Computed values

amorphous SiO2 with 4.1 OH per nm², reaction O-H* + Mo(NtBu)2(NMe2)2 → O-Mo(NtBu)2(NMe2)* + HNMe2 (Mo(NtBu)2(NMe2)2 = bis(tert-butylimido)bis(dimethylamido)molybdenum) at a full inhibitor layer of (dimethylamino)trimethylsilane (bound by SiMe3(NMe2) + H* → SiC3H9* + C2H7N; 2.8 per nm²), less one molecule per cell,, 1.45 nm² cell; r²SCAN+rVV10 (remark: not checked against measurements; one patch of a glass that a learned potential made; the slab has a lower form); apparent activation energy relative to the separated reactants -0.64 eV; activation barrier relative to the adsorbed state 0.11 eV; ΔE_rxn (separated reactants → adsorbed products) -1.30 eV; reaction energy including product desorption, relative to the separated reactants -0.74 eV
amorphous Si3N4 surface with 4.3 NH2 nm⁻² and 4.3 NH nm⁻², reaction [C6H5O]* + MoO2Cl2 → Cl* + [C6H5O]MoO2Cl at a full inhibitor layer of phenol (bound by phenol → C6H5O* + H*; 1.7 per nm²), less one molecule per cell,, 1.16 nm² cell; HSE06-D3(BJ)//r²SCAN+rVV10 (remark: not checked against measurements; its edge-sharing tetrahedra may be unusually reactive; one patch of a glass that a learned potential made; the slab has a lower form); apparent activation energy relative to the separated reactants 0.45 eV; activation barrier relative to the adsorbed state 2.16 eV; ΔE_rxn (separated reactants → adsorbed products) -0.70 eV; reaction energy including product desorption, relative to the separated reactants 0.35 eV
amorphous Al2O3 with 7.2 OH per nm², reaction OH* + phenol → OPh* + H2O, 1.11 nm² cell; ωB97M-V//r²SCAN+rVV10 (remark: r2SCAN+rVV10 missed its lab check on barriers; one patch of a glass that a learned potential made; the slab has a lower form); apparent activation energy relative to the separated reactants -0.43 eV
clean (0001) surface of ruthenium, reaction HfCpCl3 → C5H4Cl3Hf* + H* (by C-H scission; HfCpCl3 = trichloro(cyclopentadienyl)hafnium) at a full inhibitor layer of bis(dimethylamino)dimethylsilane (bound by SiMe2(NMe2)2 → SiC6H17N2* + ½ H2; 1.9 per nm²), 1.57 nm² cell; optB88-vdW//r²SCAN+rVV10 (remark: not checked against measurements; the inhibitors move aside, over an unknown barrier); apparent activation energy relative to the separated reactants 0.81 eV; activation barrier relative to the adsorbed state 1.55 eV; E_TS(inhibited) − E_TS(uninhibited), each at its best site 2.54 eV; ΔE_rxn (separated reactants → adsorbed products) -0.50 eV
bare TiN(100), reaction [C5H4N]* + Ru(dmbd)(CO)3 → [C5H4N]Ru(dmbd)(CO)2* + CO (Ru(dmbd)(CO)3 = tricarbonyl(2,3-dimethylbutadiene)ruthenium) at a full inhibitor layer of pyridine (bound by pyridine → C5H4N* + ½ H2; 4.5 per nm²), less one molecule per cell,, 1.78 nm² cell; rev-vdW-DF2//r²SCAN+rVV10 (remark: not checked against measurements; from a constrained structure, not a true saddle); apparent activation energy relative to the separated reactants 3.90 eV
bare Cu(111), reaction Hf(OiPr)4 → Hf(OiPr)3* + OiPr* (Hf(OiPr)4 = tetraisopropoxohafnium) at a full inhibitor layer of acetylacetone (enol) (bound by Hacac → C5H7O2* + ½ H2; 2.7 per nm²), 1.48 nm² cell; r²SCAN+rVV10 (remark: not checked against measurements; an unconfirmed saddle; the inhibitors move aside, over an unknown barrier); apparent activation energy relative to the separated reactants -0.45 eV; activation barrier relative to the adsorbed state 0.54 eV; E_TS(inhibited) − E_TS(uninhibited), each at its best site 0.99 eV
bare W(110), reaction [C5H7O2]* + Mo(C6H6)2 → [C5H7O2]Mo(C6H6)* + C6H6 at a full inhibitor layer of acetylacetone (enol) (bound by Hacac → C5H7O2* + ½ H2; 2.7 per nm²), 1.48 nm² cell; rev-vdW-DF2//r²SCAN+rVV10 (remark: not checked against measurements; a structure isn't fully relaxed; from a constrained structure, not a true saddle); apparent activation energy relative to the separated reactants 1.71 eV
a-HfO2 with a surface OH coverage of 6.7 per nm², reaction O-H* + Hf(NMe2)4 → O-Hf(NMe2)3* + HNMe2 (Hf(NMe2)4 = tetrakis(dimethylamido)hafnium) at a full inhibitor layer of trimethoxy(propyl)silane (bound by Si(nPr)(OMe)3 + H* → SiC5H13O2* + CH4O; 2.5 per nm²), less one molecule per cell,, 1.19 nm² cell; ωB97M-V//r²SCAN+rVV10 (remark: not checked against measurements; one patch of a glass that a learned potential made; the top may be a constrained point on the way into the layer); apparent activation energy relative to the separated reactants -0.47 eV; E_TS(inhibited) − E_TS(uninhibited), each at its best site 1.65 eV
bare Mo(110), reaction MoO2Cl2 → MoOCl2* + O* at a full inhibitor layer of HCOOH (bound by HCOOH → CHO2* + ½ H2; 7.2 per nm²), 1.54 nm² cell; r²SCAN+rVV10 (remark: not checked against measurements; from a constrained structure, not a true saddle); apparent activation energy relative to the separated reactants -0.48 eV; E_TS(inhibited) − E_TS(uninhibited), each at its best site 4.68 eV